Simulation summary

DFT (LDA) predicts that Mn3Ga (Pmm2) (remark: doubtful: it includes the strain energy of another functional's geometry) has a ΔE (vs. P63/mmc phase) of 106.8 meV per atom.

hybrid DFT (HSE06) predicts that Ga4AlAsP4 (Imm2) has a volume per atom of 20.8 Å^3/atom.

DFT (r2SCAN) gives Pd8Sn3 (C2/m) (uniaxial strain ∥ [100]: +3%) a volume per atom of 16.3 Å^3/atom.

rev-vdW-DF2 gives Zr2PdZn (Fm-3m) a DOS near EF (about ±0.2 eV) of 1.390 states/eV per atom and an avg. Fermi velocity vF of 2.748 10⁵ m/s.

DFT (PBEsol) gives Cs4IrS4 (C2/m) (remark: not the ground state) a volume per atom of 34.2 Å^3/atom.

rev-vdW-DF2 gives CaB2F8 (P-3m1) ((0001)-plane biaxial strain: +0.8%) a strain energy of 0.324 meV per atom and a mean biaxial stress (tension positive) of 0.693 GPa.

DFT (r2SCAN) predicts that SrLa2RuO6 (R-3) has a magnetization M of 0.20 μB per atom.

SevenNet-l3i5 (machine-learned potential) predicts that V5MnFe4 (P4/mmm) (remark: without LO-TO splitting) has a highest optical phonon frequency at Γ of 281 1/cm.